Computed values

| crystal | symmetry | theory | average distance from Rh to its 12 nearest neighbors [angstrom] | average distance from Ir to its 12 nearest neighbors [angstrom] |
|---|---|---|---|---|
| Au3RhIr2Fe6 | C2/m | r²SCAN | 2.733 | 2.710 |